DFT results

1. gas-phase EI fragmentation pathway CoBr(CO) + e⁻ → [CoBr]⁺ + CO + 2e⁻: r2SCAN-D4//ωB97X-D3(BJ) (remark: not checked against measurements; an electronic state is unsure) thermochemical threshold energy at 0 K 10.75 eV